Calculated properties

SnSrO3 (space group Imma)
functional: GGA-PBEsol
average high-frequency dielectric constant: 4.469
orientationally averaged refractive index in the long-wavelength limit: 2.114

TiScN (space group P-6m2)
functional: HSE
minimum optical phonon frequency ω_min at the Γ point (imaginary modes negative): 102.0 cm^-1

Cu4Zn2Si2SeS7 (space group Pm)
functional: GGA-PBEsol
remark: doubtful
average high-frequency dielectric constant: 7.890
orientationally averaged refractive index in the long-wavelength limit: 2.809

Rb2TeS2 (space group Cmc21), +2% isotropic strain within the (001) plane
functional: GGA-PBEsol
E_strained − E_unstrained: 3.204 meV atom⁻¹
direction-averaged in-plane stress σip (positive for tension): 0.802 GPa

AgPdTi2 (space group Fm-3m)
functional: PBEsol+SOC
total magnetic moment per atom: 0.27 Bohr magnetons per atom

In3SbTe2 (space group I4/mmm)
functional: HSE
minimum optical phonon frequency ω_min at the Γ point (imaginary modes negative): 30.11 cm^-1

Al2CaTe4 (space group I422)
functional: B1WC
calculated lowest direct band-gap energy E_dir: 2.296 eV

AlPd2Mg2 (space group Immm), +1% strain applied along the [001] axis
functional: DFT-LDA
density of states within about 0.2 eV of the Fermi energy: 0.365 states/eV per atom
E_strained − E_unstrained: 0.399 meV atom⁻¹
uniaxial stress (+ tensile, − compressive): 0.884 GPa

InBaN (space group P4/nmm)
functional: r2SCAN+rVV10
mean atomic volume: 23.5 Å3/atom

Rh2MgCaC2 (space group Fmmm)
functional: SevenNet-l3i5 (machine-learned potential)
remark: without LO-TO splitting
highest Γ-point phonon frequency: 906 cm^-1

Cs2TeO4 (space group I-42m)
functional: SevenNet-0+D3(BJ) (machine-learned potential)
mean atomic volume: 33.7 Å3/atom

Hf3STe3Se2 (space group P1)
functional: BEEF-vdW
remark: doubtful: the gap is so narrow that the bands may be crossed or inverted
calculated lowest direct band-gap energy E_dir: 0.965 eV

V2MgS4 (space group C2/m), constrained to the MgV2Se4 lattice
functional: HSE
calculated band-gap energy: 0.95 eV

MnAg2AuS4 (space group I-42m), -0.5% biaxial strain in the (001) plane
functional: SCAN+rVV10
total magnetic moment per atom: 0.26 Bohr magnetons per atom

Mg2Cd4Se5Te (space group Cm)
functional: r2SCAN-L
directionally averaged hole effective mass (harmonic mean): 0.413 m_0

CuAgTiHf (space group P4mm)
functional: GGA-PBEsol
density of states within about 0.2 eV of the Fermi energy: 0.573 states/eV per atom
mean carrier speed at the Fermi energy: 4.122 10⁵ m/s
Voigt–Reuss–Hill shear modulus: 62.65 GPa
Young's modulus E in the Hill approximation: 163.1 GPa
stiffness matrix element C11: 187.1 GPa
stiffness matrix element C12: 108.8 GPa